Simulation summary

With HSEsol, we obtain for a (111)-oriented film of Mn3Rh (ca. 8 Å thick, outermost manganese exchanged for iron) (remark: doubtful: the cells may be in different spin or electronic states, so their differences needn't come from the stated change) a net magnetic moment of 2.80 μB per atom.